{"formula": "Ba3Bi2O", "sg": "Pbam", "xc": "HSE06", "computed smallest valence-to-conduction band separation at the same k-point [eV]": 0.71, "computed fundamental gap including spin–orbit effects [eV]": 0.38, "computed minimum direct band gap with spin-orbit coupling [eV]": 0.53}
{"formula": "CsBa2Ni2H11", "sg": "I4/mmm", "xc": "HSE06", "computed smallest valence-to-conduction band separation at the same k-point [eV]": 1.11, "computed fundamental gap including spin–orbit effects [eV]": 1.11}
{"formula": "C14H24Cu2O18", "sg": "P-1", "xc": "r2SCAN+rVV10", "computed smallest valence-to-conduction band separation at the same k-point [eV]": 1.86}
{"formula": "FrAcSe2", "sg": "R-3m", "xc": "HSE06", "computed smallest valence-to-conduction band separation at the same k-point [eV]": 3.34, "computed fundamental gap including spin–orbit effects [eV]": 2.99, "computed minimum direct band gap with spin-orbit coupling [eV]": 3.07}
{"formula": "AgGa2O2(PO4)", "sg": "C2/c", "xc": "HSE06", "computed smallest valence-to-conduction band separation at the same k-point [eV]": 4.10, "computed fundamental gap including spin–orbit effects [eV]": 3.91}
{"formula": "FrCrF5", "sg": "Pnma", "xc": "r2SCAN+U", "computed smallest valence-to-conduction band separation at the same k-point [eV]": 1.25, "computed fundamental gap including spin–orbit effects [eV]": 1.22}
{"formula": "RbCaYBr6", "sg": "P-31c", "xc": "r2SCAN+rVV10", "computed smallest valence-to-conduction band separation at the same k-point [eV]": 5.03}
{"formula": "Rb2HfTeS2", "sg": "Cmcm", "xc": "HSE06", "computed smallest valence-to-conduction band separation at the same k-point [eV]": 2.19, "computed fundamental gap including spin–orbit effects [eV]": 2.14, "computed minimum direct band gap with spin-orbit coupling [eV]": 2.14}